Compound & Symmetry & Functional & Computed energy gap [eV] \\
\hline
Na2TaBiO6 & R3, #146 & hybrid DFT (HSE06) & 2.6 \\